Calculated properties

Compound	Symmetry	Method	E_form [eV/atom]
CaNi2P4	Fddd	PBEsol	-0.69